DFT results

Crystal; Symmetry; System; Method; ΔHf [eV/atom]
CsLiCdSe2; P42/mmc; -; r2SCAN; -1.25
K2Ce(PO4)2; #141; -; r2SCAN; -2.79
RbPrO2; #63; -; r2SCAN; -2.59
KPt2Zn2B; #123; spin polarization neglected; r2SCAN; -0.23